DFT results

crystal & symmetry & system & method & remark & result \\
\hline
Si(110) slab with H atoms on the remaining surface sites & - & band of the bend of SiH bonded to three Si (the higher in wavenumber of 2 such; 2 modes per cell) at the reacting site after the step Si2H6(g) → SiH3* + SiH3* (at two bonded surface atoms (bare Ge and bare Ge)), computational cell 1.3 nm² in area & GGA-PBEsol & not checked against measurements; the product may have lower forms; rough, from few k-points & sum of the two in-plane components of the infrared intensity per cell 570 km/mol \\
V_O with 2 added H near the a-HfO$_2$/a-In$_3$GaZn$_2$O$_8$ interface & - & in the amorphous In$_3$GaZn$_2$O$_8$, 0.5 Å away from interface 2 & TASK & one site in one model; the glass itself may hold the carrier; the passivant doesn't stay bonded at the defect; the defect moves or rebonds away from this site; its depth differs with its charge; the same calculation in HSE06 missed its lab check & E(+4/+2) − E$_V$, with E$_V$ of amorphous In$_3$GaZn$_2$O$_8$ 1.52 eV \\
a-InGaZnO$_4$ at a low density of 4.75 g/cm³ & - & O atom (bonded to 1 In, 1 Ga and 2 Zn; 3.98 Å from the defect) at interstitial H (charge -1; as H on metal; nearest metals Ga at 1.7 Å, Zn at 1.8 Å, Ga at 3.1 Å, In at 3.4 Å and In at 3.5 Å) & LAK on r²SCAN geometries & such values missed their lab check; a learned potential made the glass; usually not the lowest form at this charge & NQCC C_Q for ¹⁷O -4.15 MHz \\
gaseous MoCl4(NEt2) & - & name: tetrachloro(diethylamido)molybdenum & binary-encounter-Bethe (BEB) theory on Hartree-Fock orbitals with an ωB97M-V threshold & not checked against measurements; its ionization threshold is unsure; Hartree-Fock's electronic state may differ from DFT's & total electron impact ionisation cross-section at 10 eV 0.137 Å²; total electron impact ionisation cross-section at 12 eV 0.720 Å²; total electron impact ionisation cross-section at 15 eV 3.36 Å²; total electron impact ionisation cross-section at 20 eV 9.57 Å²; total electron impact ionisation cross-section at 30 eV 18.6 Å²; total electron impact ionisation cross-section at 50 eV 26.3 Å² \\
gaseous Ni(CO)2(NMe3)⁻ & - & doublet, anion of: dicarbonyl(trimethylamine)nickel & ωB97X-D3(BJ) & more diffuse functions might bind the anion more; the ion is at best metastable & Hirshfeld charge of the nickel atom -0.24 e; Hirshfeld fragment charge of each CO ligand -0.40 e; Hirshfeld charge on the trimethylamine ligand 0.04 e; Hirshfeld spin population ρ$_{spin}$(Ni) 0.08; spin population of each coordinated CO from Hirshfeld analysis 0.41; Hirshfeld spin population on the trimethylamine ligand 0.1 \\
non-crystalline In-Zn oxide of metal composition In:Zn = 1:2 & - & In atom (neighbours O at 2.08, 2.08, 2.10 and 2.36 Å; H at 1.96 and 2.10 Å; nearest metal Zn at 2.96 Å; 1.91 Å from the defect) at an O vacancy holding two H (charge +1; as two H on metals; the missing O was bonded to 1 In and 3 Zn; nearest metals Zn at 1.7 Å, In at 1.9 Å, Zn at 2.2 Å, Zn at 2.7 Å and In at 3.2 Å) & LAK on r²SCAN geometries & a learned potential made the glass; the isotropic part lacks core polarization; this form is never the stable one in HSE06 & isotropic hyperfine parameter a for In-115 -175 MHz; ¹¹⁵In hyperfine coupling tensor principal component (smallest in magnitude) -158 MHz; ¹¹⁵In HFCC (intermediate-magnitude principal component) -179 MHz; principal value of A(¹¹⁵In) with the largest magnitude -189 MHz \\
amorphous SiO2 with 4.1 OH per nm² & - & reaction O-H* + Ru(EtCp)2 → O-Ru(EtCp)* + EtCpH (Ru(EtCp)2 = bis(ethylcyclopentadienyl)ruthenium) at a full inhibitor layer of hexamethyldisilazane (bound by SiMe3(NHSiMe3) + H* → SiC3H9* + SiC3H11N; 2.8 per nm²), less one molecule per cell,, 1.45 nm² cell, gas at 10 Pa & transition-state theory on HSE06-D3(BJ)//r²SCAN+rVV10 & not checked against measurements; one patch of a glass that a learned potential made; the slab has a lower form; with estimated vibrations & log10 of the site-normalised net rate (s⁻¹) at 150 °C, parallel reactions not considered -25.1; log10 of the site-normalised net rate (s⁻¹) at 250 °C, parallel reactions not considered -21.0; log10 of the site-normalised net rate (s⁻¹) at 350 °C, parallel reactions not considered -18.1 \\
initially clean Cu(100) after adsorption of 7.9 O atoms per nm² & - & periodic surface cell, 1.01 nm² in area & r²SCAN+rVV10 & - & number of cleaved back bonds in the supercell 0.0 \\
[MoO$_2$(C$_2$H$_3$O$_2$)(OH)(H$_2$O)$_2$] dissolved in water & - & octahedral, singlet, ligand bound by 1 carboxyl O; ligand, in any protonation state: acetate & B3LYP-D4/C-PCM with 12 explicit outer waters & - & average Mo–O bond distance for coordinated carboxy groups 2.055 angstrom; average Mo=O bond length 1.718 angstrom; mean Mo–OH bond distance 1.865 angstrom; average Mo–O$_w$ bond distance 2.265 angstrom; number of H-bonds donated by the solute to the outer waters 4; n$_{HB}$ accepted from outer-shell waters 4 \\
the reaction CHCH2OH* → CCH2OH* + H* on Ru(0001) & - & - & rev-vdW-DF2 & - & r(C···H) of the scissile bond in the transition structure 1.53 angstrom; absolute value of the transition-state imaginary frequency, frozen slab 706 1/cm; net QTAIM charge on the adsorbate in the transition state -0.47 e; zero-point energy correction to the forward activation energy -0.11 eV \\
reaction TiCl4* + SiCl3* → TiCl3* + SiCl4* on Si-terminated TiSi(210) (axes b < c < a) & - & - & RPBE//rev-vdW-DF2 & this method puts whole depositions too far uphill & reaction energy for separately adsorbed reactants and products 0.95 eV \\
CoSi & P213 & free-standing 1.24 nm thick (110) film, 24 atomic layers, both faces Si-terminated and cut 0.58 Å above the next Co/Si layer & r²SCAN & magnetic here, unlike the bulk, perhaps spuriously; functionals differ widely on its moments & Fermi-level DOS per atom 0.292 states/(eV atom) \\